Simulation summary

1. amorphous In-Ga-Zn-O (In:Ga:Zn = 1:3:6), O atom (bonded to 1 Ga and 2 Zn; to 1 Ga and 3 Zn without the defect; 2.84 Å from the defect) at an O vacancy (charge +2; the missing O was bonded to 2 Ga and 2 Zn; nearest metals Zn at 2.4 Å, Ga at 2.4 Å, Zn at 2.5 Å, Ga at 3.0 Å and Zn at 3.1 Å): r2SCAN (remark: such values missed their lab check; a learned potential made the glass) electric quadrupole coupling constant C_Q of the O-17 nucleus 6.32 MHz, quadrupolar asymmetry parameter ηQ 0.32
2. amorphous In-Ga-Zn-O (In:Ga:Zn = 10:1:1), H atom (neighbours Zn at 1.83 Å (which has 5 O), In at 2.44 Å (5 O); nearest O at 2.24 and 2.49 Å) with the most spin in its sphere at interstitial H (charge 0; as H on metal; nearest metals Zn at 1.8 Å, In at 2.4 Å, Ga at 2.7 Å, In at 3.0 Å and Ga at 3.1 Å): LAK on r2SCAN geometries (remark: a learned potential made the glass; this form is never the stable one in HSE06) A_iso(¹H) 1024 MHz, weakest principal hyperfine coupling to the hydrogen-1 nucleus 1020 MHz, intermediate-magnitude principal value of the ¹H hyperfine tensor 1024 MHz, strongest principal hyperfine coupling to the hydrogen-1 nucleus 1027 MHz